DFT results

Interstitial Ti (Tiᵢ) in diamond-cubic Ge (space group #227) (at the measured lattice, charge +1, spin 3/2, about Td symmetry, nucleus: Ge with 4 Ge at 2.45 Å, 6.33 Å from the atom with the most spin, mean of 24 alike) was studied in HSE06 (remark: the isotropic part lacks core polarization), where its ⁷³Ge hyperfine principal value A1 (ordered by increasing magnitude) equals -0.68 MHz, its ⁷³Ge hyperfine principal value A2 (ordered by magnitude) equals -0.71 MHz and its ⁷³Ge principal hyperfine coupling constant (largest in magnitude) equals -0.84 MHz. Ni on Si's site in zinc-blende SiGe (space group F-43m) (an ordered alloy, charge -1, spin 1/2, about Cs symmetry, nucleus: Ge with 4 Si at 2.40 Å, 6.1 Å from the atom with the most spin, mean of 2 alike) was studied in HSE06 (remark: not the lowest state that a search found; not HSE06's ground state; the isotropic part lacks core polarization), where its ⁷³Ge hyperfine principal value A1 (ordered by increasing magnitude) equals -6.35 MHz, its ⁷³Ge hyperfine principal value A2 (ordered by magnitude) equals -6.57 MHz and its ⁷³Ge principal hyperfine coupling constant (largest in magnitude) equals -9.12 MHz. Mg on Ge's site in alpha-quartz GeO2 (space group P3121) (charge -1, spin 1/2, about C2 symmetry, nucleus: Ge with 4 O at 1.74 to 1.75 Å, 3.74 Å from the atom with the most spin, mean of 2 alike) was studied in HSE06 (remark: the isotropic part lacks core polarization), where its ⁷³Ge hyperfine principal value A1 (ordered by increasing magnitude) equals 0.48 MHz, its ⁷³Ge hyperfine principal value A2 (ordered by magnitude) equals 0.56 MHz and its ⁷³Ge principal hyperfine coupling constant (largest in magnitude) equals 0.57 MHz. Ge on Si's site next to Hf on Si's site in β-Si3N4 (space group P63/m) (charge -1, spin 1/2, about C1 symmetry, nucleus: Ge with 4 N at 1.79 to 1.83 Å, part of the defect, 3.33 Å from the atom with the most spin) was studied in HSE06 (remark: this charge is never the stable one; the isotropic part lacks core polarization), where its ⁷³Ge hyperfine principal value A1 (ordered by increasing magnitude) equals 0.08 MHz, its ⁷³Ge hyperfine principal value A2 (ordered by magnitude) equals 0.12 MHz and its ⁷³Ge principal hyperfine coupling constant (largest in magnitude) equals -0.24 MHz.